DFT-PBEsol gives RhPt₂Zn₃ in P4/mmm, no. 123 a lowest q = 0 optical phonon frequency ν_opt (minus sign if imaginary) of 82.83 cm⁻¹. DFT-PBEsol predicts that Pb₃CdSeTe₃ in Amm2, no. 38 has a lowest q = 0 optical phonon frequency ν_opt (minus sign if imaginary) of 27.87 cm⁻¹. DFT-PBEsol gives AuCu₂Zn in I-4m2, no. 119 a lowest q = 0 optical phonon frequency ν_opt (minus sign if imaginary) of 96.93 cm⁻¹. DFT-PBEsol predicts that HfMoSi in P-62m, no. 189 has a lowest q = 0 optical phonon frequency ν_opt (minus sign if imaginary) of 77.92 cm⁻¹. MACE-MPA-0 (machine-learned potential) gives In₂CrTeO₈ in Cmmm, no. 65 a lowest q = 0 optical phonon frequency ν_opt (minus sign if imaginary) of 86.29 cm⁻¹. DFT-PBEsol gives V₂Ir₃Al in P4/mmm, no. 123 a lowest q = 0 optical phonon frequency ν_opt (minus sign if imaginary) of 79.07 cm⁻¹. DFT-r2SCAN gives AuSn₅P₄ in I4/mmm, no. 139 a lowest q = 0 optical phonon frequency ν_opt (minus sign if imaginary) of 39.57 cm⁻¹. DFT-PBEsol gives ordered LaHf₀.₅Zr₀.₅Pt in Ibam, no. 72 a lowest q = 0 optical phonon frequency ν_opt (minus sign if imaginary) of 51.51 cm⁻¹. PET-OMat-S (machine-learned potential) gives MgZn₂S₂Te in Imm2, no. 44 a lowest q = 0 optical phonon frequency ν_opt (minus sign if imaginary) of 56.50 cm⁻¹. MACE-MPA-0 (machine-learned potential) gives HfRhPtIn in I-4m2 a lowest q = 0 optical phonon frequency ν_opt (minus sign if imaginary) of 80.47 cm⁻¹. MACE-MPA-0 (machine-learned potential) predicts that Sc₆O₅ in C2/m, no. 12 has a lowest q = 0 optical phonon frequency ν_opt (minus sign if imaginary) of 125.4 cm⁻¹. DFT-PBEsol predicts that CoNi2 in C2/c has a lowest q = 0 optical phonon frequency ν_opt (minus sign if imaginary) of 145.6 cm⁻¹. MACE-MPA-0 (machine-learned potential) predicts that ordered Hg₀.₅Zn₀.₅S₀.₇₅Te₀.₂₅ in P3m1, no. 156 has a lowest q = 0 optical phonon frequency ν_opt (minus sign if imaginary) of 21.39 cm⁻¹. MACE-MPA-0 (machine-learned potential) gives V₅MoFe₄ in P4/mmm, no. 123 a lowest q = 0 optical phonon frequency ν_opt (minus sign if imaginary) of 71.99 cm⁻¹. PET-OMat-S (machine-learned potential) gives Sc5HfN6 in C2/m a lowest q = 0 optical phonon frequency ν_opt (minus sign if imaginary) of 168.6 cm⁻¹. DFT-PBEsol gives Sc₃Hf₄Zr₄ in Immm, no. 71 a lowest q = 0 optical phonon frequency ν_opt (minus sign if imaginary) of 29.42 cm⁻¹. DFT-PBEsol predicts that ZrPdAg in I4mm, no. 107 has a lowest q = 0 optical phonon frequency ν_opt (minus sign if imaginary) of 134.3 cm⁻¹. MACE-MPA-0 (machine-learned potential) gives ZrNb₄Mn₅ in P4/mmm, no. 123 a lowest q = 0 optical phonon frequency ν_opt (minus sign if imaginary) of 53.81 cm⁻¹. PET-OMat-S (machine-learned potential) gives LaFeSn₃ in I4mm, no. 107 a lowest q = 0 optical phonon frequency ν_opt (minus sign if imaginary) of 72.29 cm⁻¹. PET-OMat-S (machine-learned potential) predicts that AgCu3In in P-1 has a lowest q = 0 optical phonon frequency ν_opt (minus sign if imaginary) of 56.03 cm⁻¹. DFT-PBEsol predicts that Sc2W2C3 in C2/m has a lowest q = 0 optical phonon frequency ν_opt (minus sign if imaginary) of 113.0 cm⁻¹. DFT-PBEsol predicts that Ba₂TaO₄ in I4/mmm, no. 139 has a lowest q = 0 optical phonon frequency ν_opt (minus sign if imaginary) of 92.32 cm⁻¹. PET-OMat-S (machine-learned potential) predicts that Mn₄GaC₂As in P-6m2, no. 187 has a lowest q = 0 optical phonon frequency ν_opt (minus sign if imaginary) of 70.31 cm⁻¹. EAM (force field) gives NiAgCu₅ in I4mm, no. 107 a lowest q = 0 optical phonon frequency ν_opt (minus sign if imaginary) of 59.83 cm⁻¹.